- ordered Mg0.5Cd0.5Te (01-18) surface in R3m, No. 160, MgCdTe2-terminated, with MgCdTe2 beneath, from the bulk band edges: r2SCAN+rVV10 ionization energy 5.77 eV
- RhSr2F8 (20-1) surface in C2/m, No. 12, F-terminated, with F and Sr beneath, from the bulk band edges: r²SCAN ionization energy 8.15 eV
- MoNiO4 (011) surface in Cmcm, No. 63, terminated by 3 O, with O beneath, from the bulk band edges: r2SCAN+U ionization energy 8.16 eV
- ScPS4 (001) surface in P-1, No. 2, S-terminated, with S and S beneath, from the bulk band edges: r2SCAN+rVV10 ionization energy 6.61 eV